First-principles data

Compound, Space group, System, Method, Remark, Result, expt.
intermetallic Mg5PdCu4(110), "P4/mmm, No. 123", 8.8 Å thin film, PBEsol, -, surface energy 1.11 J/m², -
intermetallic SrAu2ZnGa, "I-4m2, No. 119", "indium on the gallium site (InGa), 1/5 substitution", r2SCAN, -, density of states within about 0.4 eV of the Fermi level 0.441 states/eV per atom, -
intermetallic AuInBi, "C2/m, No. 12", -, PBEsol, -, bulk modulus 62 GPa, -
Ag3PSe4, "Pmn2_1, No. 31", "gold on the silver site (AuAg) (site 2 of 2), 1/12 substitution", DD-RSH-CAM, -, calculated widest gap near the Fermi level 1.758 eV; calculated gap between filled and empty levels 1.758 eV, -
magnesium cadmium zinc selenide MgCdZn2Se4, "P3m1, No. 156", "neutral antisite cadmium on the magnesium sublattice (CdMg), 32-site supercell, all Δμ = 0 relative to the elemental phases", PET-MAD-S 1.6 (machine-learned potential), -, formation energy 1.46 eV, -
ordered Sr0.7Ca0.3, "P-1, No. 2", -, PET-MAD-S 1.6 (machine-learned potential), -, volume 52.5 Å³ per atom, -
KO, Cmce, "(110) surface, 4.8 Å film", r2SCAN, -, electron affinity 0.54 eV, -
Ag2GaBS4(100), "I-4, No. 82", 13.7 Å thin film, HISS, doubtful: it includes the strain energy of another functional's geometry, surface energy 0.75 J/m², -
gallium aluminum nitride Ga2Al5N7, "Imm2, No. 44", -, PBEsol, -, formation energy -1.20 eV per atom, -
Ca2BN2F(001), "Pnma, No. 62", 9.9 Å thin film, PBEsol, -, surface energy 0.79 J/m², -
intermetallic Y3IrPd2Al3, "P31m, No. 157", "platinum on the palladium site (PtPd), 1/6 substitution", PBEsol, -, substitution energy -0.75 eV, -
CuTa2O6, P-1, -, PBEsol, not the ground state, volume 12.4 Å³ per atom, -
barium palladium tin antimonide BaPd2SnSb, "P2_1/m, No. 11", "(010) surface, 7.0 Å thin film", HISS, -, work function 3.65 eV, -
ordered AlP0.8Sb0.2(100), "I-4, No. 82", 4.4 Å thin film, r2SCAN, -, electron affinity 4.94 eV, -
Cu2CdGeTe4, "I-42m, No. 121", "arsenic on the tellurium site (AsTe), 1/16 substitution", OFR2, doubtful: it includes the strain energy of another functional's geometry, substitution energy 0.54 eV, -
lithium calcium germanide Li2CaGe, "Fm-3m, No. 225", "(110) surface, 13.9 Å thin film", SCAN+rVV10, doubtful: it includes the strain energy of another functional's geometry, surface energy 0.90 J/m², -
ScNi2Zn, P4/mmm, "neutral Sc vacancy, 32-atom cell, from the pure elements", MACE-MPA-0 (machine-learned potential), -, formation energy 3.08 eV, -
scheelite-type RbO4I(001), -, 9.7 Å thin film, HSEsol, -, electron affinity 4.25 eV, -
CsBC4N4, "C2/c, No. 15", -, LDA, -, calculated widest gap near the Fermi level 6.289 eV; calculated gap between filled and empty levels 6.289 eV, -
NiGaO3, R-3, "(100) surface, 8.2 Å film", PET-OMat-S (machine-learned potential), -, surface energy 1.42 J/m², -
ordered Hf0.875Zr0.125Si, "Cm, No. 8", -, r2SCAN, -, calculated band gap 0.00 eV, -
ordered MoSe1.6Te0.4, -, "scandium on the molybdenum site (ScMo) (site 4 of 5) in a sheet, 20% Sc doping", HSE06, -, calculated widest gap near the Fermi level 0.355 eV; calculated gap between filled and empty levels 0.000 eV, -
MgBi2O6, P42/mnm, "P substituting for Bi, 1 in 8", HSE06, doubtful, calculated widest gap near the Fermi level 0.848 eV, undoped MgBi2O6 (P42/mnm): optical gap = 1.8 eV (diffuse reflectance)
B20 RuSi, -, "rhodium on the ruthenium site (RhRu), 1/16 substitution", HSE06, doubtful: it includes the strain energy of another functional's geometry, substitution energy 0.06 eV, -
ordered CdS0.5Se0.5, "Pm, No. 6", "indium on the cadmium site (InCd) (site 1 of 6), 1/12 substitution", r2SCAN+D3(BJ)-ATM, doubtful: it includes the strain energy of another functional's geometry, substitution energy 0.93 eV, -
LaIrSbO6, "P312, No. 149", "neutral oxygen self-interstitial (O(i)), 27-site supercell, all Δμ = 0 relative to the elemental phases", r2SCAN+D3(BJ), -, formation energy 0.79 eV, -
AgAu3Al4O8, Imm2, -, HSE06, -, calculated band gap 1.79 eV, -
intermetallic YScInAl, "F-43m, No. 216", "neutral scandium vacancy defect (VSc), 32-site supercell, all Δμ = 0 relative to the elemental phases", r2SCAN, -, formation energy 1.53 eV, -
Hf6C5O(010), "C2/m, No. 12", 14.6 Å thin film, HSEsol, -, calculated band gap 0.00 eV, -
CaCuO2, P4/mmm, "Cd substituting for Cu, 1 in 8", r2SCAN, -, density of states within about 0.4 eV of the Fermi level 0.157 states/eV per atom, -
triclinic CuWO4(110), -, 10.3 Å thin film, HSE06, not the ground state, mean distance to the nearest neighbour 1.826 Å; distance between the film's outermost nuclei 9.890 Å; shortest distance between two atoms 1.729 Å, -
intermetallic FeIr2Ni8(110), "C2/m, No. 12", 3.4 Å thin film, r2SCAN, doubtful, surface energy 2.68 J/m², -